Compound  Symmetry  Case  Method  Remark  Result
rhombohedral CuCo3Ru  R3m  (11-20) slab, 6.3 Å film  r2SCAN meta-GGA  -  work function 4.5 eV
tetragonal SnAgPd2  P4/mmm  Cd dopant on a Pd site (next to 8 Pd and 4 Sn), 1 in 16  r2SCAN meta-GGA  -  lattice constant c 8.648 angstrom; avg. dopant–NN distance (12 neighbors) 2.888 angstrom; change in average atomic volume 1.305 %
rhombohedral PdSrF6  R-3m  O dopant on a F site, 1 in 24  DFT (PBEsol)  -  net magnetic moment of the simulation cell (spin only) 1 μ_B; largest atomic spin magnetic moment 0.677 μ_B
orthorhombic inverse perovskite Sr3SiO  -  (100) slab, 10.6 Å film  r2SCAN+rVV10  -  ionisation energy 2.0 eV
tetragonal AlCoGe  P4/nmm  (100) slab, 7.8 Å film  SOGGA  -  electronic density of states near the Fermi level (within about 0.2 eV) 0.664 states/eV per atom; largest atomic spin magnetic moment 0.000 μ_B
trigonal Fe8Nb3Y  P3m1  neutral N in an interstitial position, 36-atom cell  r2SCAN meta-GGA  -  electronic density of states near the Fermi level (within about 0.4 eV) 0.769 states/eV per atom; spin polarisation in the vicinity of the Fermi level 13.34 %; net magnetic moment of the simulation cell (spin only) 49.2 μ_B; largest atomic spin magnetic moment 2.697 μ_B
orthorhombic ordered HgS0.25Se0.75  Amm2  -  r2SCAN meta-GGA  -  volumetric mass density 7.726 g/cm³; avg. NN distance rNN 2.626 angstrom; length of lattice vector a 4.331 angstrom; lattice parameter b 8.675 angstrom; lattice constant c 12.26 angstrom; mean separation ⟨d⟩ between mercury and its 4 closest neighbors 2.655 angstrom
orthorhombic CdPb4S5  Immm  -  HSE06 hybrid DFT  -  cell volume per atom 25 Å3/atom
trigonal Zn7CaO8  P3m1  -  DFT (PBEsol)  doubtful  static dielectric constant ε0 10
Mg2Cd3SeTe4  R3m  -  TASK  -  average electron effective mass 0.21 mₑ
CoGa2  I4/mmm  -  WC  -  electronic density of states near the Fermi level (within about 0.2 eV) 0.554 states/eV per atom
beta-Y2NCl3  C2/m  I dopant on a Cl site (site 2 of 3), 1 in 18  SCAN+rVV10  -  calculated widest band gap in the vicinity of the Fermi level 2.352 eV; calculated ε(lowest unoccupied) − ε(highest occupied) 2.352 eV
monoclinic AuPd4Pt3  C2/m  neutral Pd vacancy (next to 3 Au, 4 Pd and 5 Pt), 32-atom cell, from the pure elements  HSE06 hybrid DFT  doubtful: it includes the strain energy of another functional's geometry  formation energy 1.1 eV
trigonal HgCd5S2Te4  P3m1  As dopant on a Te site (site 4 of 4), 1 in 12  PBEsol+D3(BJ)  doubtful: it includes the strain energy of another functional's geometry  energy of substitution 0.9 eV
hexagonal CuAuBa  P-6m2  Zn dopant on an Au site, 1 in 8  HISS  doubtful  electronic density of states near the Fermi level (within about 0.4 eV) 0.355 states/eV per atom
tetragonal Ga2Co2Y  I4/mmm  (100) slab, 8.0 Å film  HSE06 hybrid DFT  -  electronic density of states near the Fermi level (within about 0.2 eV) 0.528 states/eV per atom